θ-Al2O3 (space group C2/m, No. 12), H in an interstitial position (H_{i}), charge 0, spin 1/2, about Cs symmetry, nucleus: Al with 4 O at 1.76 to 1.82 Å and 1 H at 1.98 Å, 1.98 Å from the atom with the most spin, mean of 2 alike | PBEsol on HSE06 geometries (remark: this charge is never the stable one; the isotropic part lacks core polarization) | ²⁷Al isotropic hyperfine coupling constant: 15.0 MHz | axial hyperfine coupling constant b of ²⁷Al with A∥ = a + 2b: 6.89 MHz
SiH2Cl_ad → SiH2_ad + Cl_ad on TiSi2(021) (C49 phase, Si termination, axes b > c > a) | harmonic transition-state theory on r2SCAN+rVV10//rev-vdW-DF2 (remark: the same calculation in rev-vdW-DF2 missed its lab check on barriers) | log10 k_fwd (s⁻¹) at 200 °C: 5.8 | log10 k_fwd (s⁻¹) at 300 °C: 6.9 | log10 k_fwd (s⁻¹) at 400 °C: 7.7 | log10 kb (s⁻¹ per site, unit coverages) at 300 °C: 3.3
organosilicate glass (SiCOH) with CH3/Si = 1/3 (Si30C10O55H30 model), one N2 molecule, energetically preferred site in one glass model, centered 3.24 Å from the nearest atom of the unperturbed network, closest approach N–H at 2.99 Å | PBE0-D3(BJ) on r2SCAN+rVV10 geometries (remark: not checked against measurements; the glass is a bond-switching model) | solution energy (relative to the free gas, negative if bound): -0.29 eV
hydroxylated wz-ZnO(0001) with 5.6 bridging OH per nm², reaction OH* + CF3COOH → O2CCF3* + H2O (surface group's replacement), A = 1.08 nm² per surface cell | RPBE//r2SCAN+rVV10 (remark: not checked against measurements; no saddle was found; the polar slab has an unscreened field; the product isn't quite the equation's) | Ea,overall incl. desorption (largest energy increase from any state to a later one): 0.52 eV
gas-phase dissociative ionization e⁻ + P(vinyl)2 → P(vinyl)⁺ (rearranged) + C2H3 + 2 e⁻ | PBE0-D3(BJ)//ωB97X-D3(BJ) (remark: not checked against measurements) | minimum energy thermochemically required for the reaction at 0 K: 12.03 eV
bixbyite In2O3, Zr substituting for In complexed with N substituting for O (Zr_{In}–N_{O}), In site (6 × O, 2.13–2.23 Å), q = 0 | DFT-r2SCAN | O Bader charge (one atom, 3.2 Å from the defect center): -1.29 e | O Bader charge (one atom, 3.4 Å from the defect center): -1.29 e | In Bader charge (one atom, 3.5 Å from the defect center): 1.93 e | q_Bader(O) averaged over 2 atoms 3.6 Å from the defect center: -1.29 e | In Bader charge (one atom, 3.9 Å from the defect center): 1.93 e | O Bader charge (one atom, 4.4 Å from the defect center): -1.29 e
LaAl2 (space group Fd-3m, No. 227), O in an interstitial position (O_{i}) | LAK + defect scattering theory (remark: not checked against measurements) | Δρ0/c in the dilute limit: 25.5 μΩ cm per at.%
amorphous 2:2:1 indium-gallium-zinc oxide, O atom (bonded to 1 In, 1 Ga and 1 Zn; to 1 In and 2 Ga without the defect; 3.33 Å from the defect) at interstitial H (charge -1; as a hydroxyl; nearest metals Zn at 2.5 Å, In at 2.7 Å, Zn at 2.7 Å, In at 3.0 Å and Ga at 3.1 Å) | HSE06 on r2SCAN geometries (remark: such values missed their lab check; a learned potential made the glass; metals trap two of the electrons, and in HSE06 such forms are almost never as stable as charge +1) | ¹⁷O quadrupolar coupling constant C_Q: -3.34 MHz
4H-SiC, vacancy on the C sublattice complexed with As substituting for Si (V_{C}–As_{Si}), 4H polytype, charge -1, on the C site with 4 Si at 1.89 Å and the Si site with 4 C at 1.89 to 1.90 Å, atom: C with 3 Si at 1.87 to 1.89 Å and 1 As at 1.99 Å, 2.0 Å from the defect | PBEsol ΔSCF on r2SCAN geometries (remark: such values missed their lab check) | carbon 1s core-electron binding energy minus its value at the same site in the defect-free lattice: -0.03 eV | C 1s core-level binding energy shift relative to the average over C sites in the perfect crystal: -0.01 eV
amorphous 4:1:1 indium-gallium-zinc oxide, In atom (bonded to 5 O; 2.41 Å from the defect) at interstitial H (charge -1; as a hydroxyl; nearest metals Zn at 2.2 Å, In at 2.4 Å, In at 2.6 Å, Ga at 2.7 Å and Zn at 3.2 Å) | DFT-r2SCAN (remark: such values missed their lab check, which had only other elements; a learned potential made the glass; the structure isn't a minimum in HSE06; metals trap two of the electrons, and in HSE06 such forms are almost never as stable as charge +1; includes a lasting rearrangement of the glass) | ¹¹⁵In quadrupolar coupling constant C_Q: 175 MHz | quadrupolar asymmetry parameter ηQ: 0.79
InGaZnO4 (amorphous, 6.9 surface OH per nm²), Si atom (in SiH2; bonded to 2 H, and to 2 O of the surface) of the adsorbed product of the step O-H* + O-SiH3* → (O)2SiH2* + H2 (earlier: SiH3(NiPr2) binds at O-H and loses NiPr2 as HNiPr2), coverage = 0.86/nm2 | PBEsol ΔSCF on r2SCAN+rVV10 geometries (remark: not checked against measurements; one small patch, and a learned potential made the glass; the surface is metastable, as it has a lower form; the product may have lower forms) | Si 2p3/2 XPS chemical shift vs. the Si atom bonded to 3 H and N in the free SiH3(NiPr2) molecule: -0.49 eV
platinum cluster containing 6 atoms, supported on copper(100), non-reacted adsorption configuration | DFT-PBEsol (remark: the same calculation in r2SCAN+rVV10 missed its lab check; a larger cell may hold a lower, longer shape; rests on an intact structure that is metastable against reacting with the surface) | energy of the heaped or upright form less the flat-lying form: 1.20 eV
Si (space group Fd-3m, No. 227), [210] tensile deformation with full transverse and shear relaxation | DFT-r2SCAN | d_min(Si–Si) at peak stress (neighbor pairs of the unstrained lattice): 2.36 angstrom | longest Si–Si bond length at peak stress (bonds as defined in the unstrained crystal): 2.57 angstrom
[Zn(C6H5O2)(H2O)4]⁺ in aqueous solution, octahedral, singlet, ligand bound by 1 phenolic O and 1 phenolic OH, protonated at coordinated phenolic O; ligand, in any protonation state: catecholate | ωB97M-V/SMD//B3LYP-D4 with no outer waters | Wiberg bond order from Zn to the ligand's phenolic O: 0.18 | Wiberg bond order from Zn to the ligand's phenolic OH: 0.08 | lowest Zn–OH2 Wiberg bond index: 0.10 | largest Zn–water Wiberg bond order: 0.12
zinc-blende CdS (space group F-43m), B on Cd's site | DFT-r2SCAN | Bader charge of the B atom in charge state +1: 1.37 e
aqueous cleavage of the Sn-O bond of Sn(CH3)(OH)2-OSn(OH)2CH3 (a cluster model of a tin-oxo resist) by water (helped by NH3), hydrolytic pathway, 1 M etchant, 3 added explicit waters | r2SCAN-D4/SMD//B3LYP-D4 (remark: this method missed its lab check; no saddle was found, so a constrained structure stands in for it; includes the metal's uptake of water; the metal may hold too few waters; forms with a further bridge, which can be much lower, were left out) | Gibbs free energy of activation for Sn–O bond cleavage at 25 °C relative to the separated reactants: -5.6 kJ/mol